We ran r²SCAN+rVV10 with HSE06 band edges on substitutional nitrogen on the sulfur site (NS) in monoclinic SiSeS in P21/c and found that its zero-phonon line for electron capture in charge state 0 is 2.66 eV, its dFC (electron capture, initial charge state 0) is 0.32 eV, its mean energy of the phonons coupled to electron capture by a center of charge 0 is 68 meV, its lower-bound estimate of the Huang–Rhys parameter S for electron trapping in charge state 0 is 4.7, its classical ΔEb for nonradiative electron capture at charge 0 is 4.26 eV and its peak photon energy emitted if electron capture by the 0 charge state is radiative is 2.34 eV.
When a native indium interstitial (In_{i}) in tetragonal In2AlSb3 in I-4m2 (under the most favorable growth conditions for the defect) is calculated with r²SCAN+rVV10 with HSE06 band edges, the defect formation energy ΔHD,q (q = +2, EF = EV) is 1.63 eV, the defect formation energy ΔHD,q (q = +1, EF = EV) is 1.42 eV, the defect formation energy ΔHD,q (q = 0, EF = EV) is 2.36 eV and the defect formation energy ΔHD,q (q = -1, EF = EV) is 4.02 eV.
We ran DFT (r2SCAN) on a chemically disordered alloy of Ni0.254Al0.746 in Fm-3m and found that its enthalpy of formation is -0.2 eV atom⁻¹.
We ran hybrid DFT (HSE06) on substitutional lanthanum on the strontium site (LaSr) in orthorhombic SrCaZnP2 in Cmc21 and found that its transition level ε(+/0) measured from the VBM is 0.97 eV and its transition level ε(+/0) measured down from the CBM is 0.03 eV.
We ran DFT (r2SCAN) on the (001) surface of CaMoO3 in Pnma (ending in 2 O over O) and found that its out-of-plane displacement of outer oxygen atoms (positive away from the slab centre) is -0.19 Å.
We ran DFT (r2SCAN) on the (210) surface of orthorhombic LiGaSiO4 in Pna21 (outermost layer O, subsurface GaO) and found that its surface energy σ is 1.0 J/m^2.
When the (100) surface of triclinic C15H16AgN3O3S in P-1 (outermost layer H (out of CH3S), subsurface half a plane of H, C, half a plane of H, CH2S (out of CH3S) and C) is calculated with r²SCAN+rVV10, the surface energy σ is 0.1 J/m^2.
When the (1-10) surface of triclinic C20H28N4NiO14 in P-1 (outermost layer H, subsurface H2N (out of CH4ON), 2 C (out of C4H), C2H (out of C4H), CH2O (out of CH4ON), HO and N, from the bulk band edges) is calculated with r²SCAN+rVV10, the ionization potential (IP) is 4.8 eV.
We ran DFT (r2SCAN) on the (100) surface of Ba5ZrN4F2 in Amm2 (ending in half a plane of BaF2 over Ba2N, from the bulk band edges) and found that its CBM depth below vacuum is 0.6 eV.
When substitutional fluorine on the oxygen site (FO) in tetragonal KNaSmTaO5 in P4/nmm (8j site at (0.02, 0.02, 0.67)) is calculated with r²SCAN with HSE06 band edges (remark: further charges may be stable), the 300 K emission peak width (FWHM) for capture of a VBM hole by the 0 charge state is 0.78 eV.
When substitutional indium on the germanium site (InGe) in half-Heusler TiPtGe in F-43m (under the most favorable growth conditions for the defect) is calculated with r²SCAN with HSE06 band edges, the formation energy for EF in the middle of the band gap is 0.01 eV.
We ran r²SCAN+rVV10 on a chemically disordered alloy of HgS0.238Te0.762 in P3221 and found that its cell volume per atom is 29 A^3/atom.
When the (1-11) surface of C6H8Ag2N4O6S in P-1 (ending in Ag (out of AgC2HSO) over HN (out of HNO), O, CN, O (out of HNO), C2HSO (out of AgC2HSO) and 2 H, from the bulk band edges) is calculated with r²SCAN+rVV10, the CBM depth below vacuum is 4.2 eV.
We ran r²SCAN with HSE06 band edges on substitutional nickel on the niobium site (NiNb) in monoclinic Sr4AlNbO8 in P21/c and found that its ZPL position for hole capture by a center of charge -2 is 2.56 eV, its relaxation energy for hole capture in charge state -2 is 1.07 eV, its mean phonon energy ħω for hole capture at q = -2 is 57 meV, its lower bound on the Huang–Rhys factor S for hole capture in charge state -2 is 18.9, its classical NMP hole-capture barrier (initial charge state -2) is 0.51 eV and its PL band maximum ħω_max for radiative capture of a VBM hole in charge state -2 is 1.49 eV.
When As migration by the interstitial mechanism in Ga4SbAs3 in P-43m (path: the easiest that leads in all three directions) is calculated with r²SCAN+rVV10 on a learned potential's paths, the activation energy for migration in all three dimensions is 0.62 eV.
We ran r²SCAN with HSE06 band edges on an interstitial hydrogen atom (H_{i}) in orthorhombic ordered Sn0.875Ge0.125O2 in Immm and found that its transition level ε(+/0) measured from the VBM is 2.81 eV and its transition level ε(+/0) measured down from the CBM is 0.02 eV.